Computed values

When Ge3 Pt4 Si1 Ta2 Zr2 [P1] (2/2 superlattice) is calculated with PET-OMAD-S (machine-learned potential), the Hill-averaged shear modulus G<sub>H</sub> is 69.01 GPa, the VRH Young's modulus is 184.6 GPa, the Poisson's ratio from the Hill-averaged bulk and shear moduli is 0.338, the longitudinal wave speed c<sub>L</sub> in a polycrystal is 4.550 km/s, the polycrystalline shear wave velocity is 2.253 km/s and the Debye temperature from elastic constants is 298.9 K.

We ran MACE-MPA-0 (machine-learned potential) on CoZnSn [Amm2] and found that its Hill-averaged shear modulus G<sub>H</sub> is 52.56 GPa, its VRH Young's modulus is 134.9 GPa, its Poisson's ratio from the Hill-averaged bulk and shear moduli is 0.283, its longitudinal wave speed c<sub>L</sub> in a polycrystal is 4.696 km/s, its polycrystalline shear wave velocity is 2.582 km/s and its Debye temperature from elastic constants is 332.8 K.

We ran PET-MAD-S 1.6 (machine-learned potential) on Cu2 Hf1 P2 Si1 Sn1 Zr1 [P-4m2] (2/2 superlattice) and found that its Hill-averaged shear modulus G<sub>H</sub> is 73.48 GPa, its VRH Young's modulus is 185.0 GPa, its elastic stiffness c11 is 235.4 GPa, its elastic stiffness c12 is 94.04 GPa, its elastic stiffness c13 is 77.30 GPa and its elastic stiffness c33 is 191.1 GPa.

We ran PET-OMAD-S (machine-learned potential) on Au1 Li1 S1 [Cmcm] and found that its Hill-averaged shear modulus G<sub>H</sub> is 10.10 GPa, its VRH Young's modulus is 26.93 GPa, its max. Γ phonon freq. (computed cell) is 434.1 cm^-1, its Poisson's ratio from the Hill-averaged bulk and shear moduli is 0.333, its longitudinal wave speed c<sub>L</sub> in a polycrystal is 2.600 km/s and its polycrystalline shear wave velocity is 1.301 km/s.

We ran MACE-MPA-0 (machine-learned potential) on Ba1 Co2 Fe2 P4 Sr1 [C222] (1/1 superlattice) and found that its Hill-averaged shear modulus G<sub>H</sub> is 45.35 GPa, its VRH Young's modulus is 115.2 GPa, its Poisson's ratio from the Hill-averaged bulk and shear moduli is 0.270, its longitudinal wave speed c<sub>L</sub> in a polycrystal is 5.088 km/s, its polycrystalline shear wave velocity is 2.858 km/s and its Debye temperature from elastic constants is 366.1 K.

We ran EAM (force field) on Ag2CuNi [Cmmm] (1 + 1 superlattice) and found that its Hill-averaged shear modulus G<sub>H</sub> is 29.67 GPa, its VRH Young's modulus is 81.86 GPa, its max. Γ phonon freq. (computed cell) is 242.7 cm^-1, its Poisson's ratio from the Hill-averaged bulk and shear moduli is 0.380, its longitudinal wave speed c<sub>L</sub> in a polycrystal is 3.998 km/s and its polycrystalline shear wave velocity is 1.761 km/s.

When Ag4 Ba1 Ca1 Ge4 [P4/mmm] (1/1 superlattice) is calculated with PET-MAD-S 1.6 (machine-learned potential), the Hill-averaged shear modulus G<sub>H</sub> is 31.96 GPa, the VRH Young's modulus is 82.76 GPa, the Poisson's ratio from the Hill-averaged bulk and shear moduli is 0.295, the longitudinal wave speed c<sub>L</sub> in a polycrystal is 3.990 km/s, the polycrystalline shear wave velocity is 2.152 km/s and the Debye temperature from elastic constants is 256.7 K.

We ran SevenNet-0 (machine-learned potential) on Mn1 Mo2 O8 Zn1 [P-1] (2/2 superlattice) and found that its Hill-averaged shear modulus G<sub>H</sub> is 27.39 GPa, its VRH Young's modulus is 75.87 GPa, its Poisson's ratio from the Hill-averaged bulk and shear moduli is 0.385, its longitudinal wave speed c<sub>L</sub> in a polycrystal is 5.317 km/s, its polycrystalline shear wave velocity is 2.297 km/s and its Debye temperature from elastic constants is 340.0 K.

When C1 Mo1 N1 Ti1 [P-3m1] is calculated with PET-OMat-S (machine-learned potential), the Hill-averaged shear modulus G<sub>H</sub> is 150.5 GPa, the VRH Young's modulus is 381.9 GPa, the elastic stiffness c11 is 449.7 GPa, the elastic stiffness c12 is 147.7 GPa, the elastic stiffness c13 is 172.3 GPa and the elastic stiffness c33 is 624.5 GPa.

When Br2 Cl2 Li2 Mn1 [Cmmm] (1/1 superlattice) is calculated with SevenNet-l3i5 (machine-learned potential), the Hill-averaged shear modulus G<sub>H</sub> is 11.90 GPa, the VRH Young's modulus is 29.67 GPa, the max. Γ phonon freq. (computed cell) is 282.5 cm^-1, the Poisson's ratio from the Hill-averaged bulk and shear moduli is 0.246, the longitudinal wave speed c<sub>L</sub> in a polycrystal is 3.355 km/s and the polycrystalline shear wave velocity is 1.946 km/s.

When Au1 Ca1 Co1 Ge1 Si1 [Imm2] (1/1 superlattice) is calculated with PET-OMat-S (machine-learned potential), the Hill-averaged shear modulus G<sub>H</sub> is 39.96 GPa, the VRH Young's modulus is 103.7 GPa, the max. Γ phonon freq. (computed cell) is 347.7 cm^-1, the Poisson's ratio from the Hill-averaged bulk and shear moduli is 0.298, the longitudinal wave speed c<sub>L</sub> in a polycrystal is 4.344 km/s and the polycrystalline shear wave velocity is 2.330 km/s.

We ran PET-OMat-S (machine-learned potential) on Al2 Cu1 Ru1 [P4/mmm] (1/1 superlattice) and found that its Hill-averaged shear modulus G<sub>H</sub> is 86.49 GPa, its VRH Young's modulus is 218.5 GPa, its Poisson's ratio from the Hill-averaged bulk and shear moduli is 0.263, its longitudinal wave speed c<sub>L</sub> in a polycrystal is 6.309 km/s, its polycrystalline shear wave velocity is 3.576 km/s and its Debye temperature from elastic constants is 498.2 K.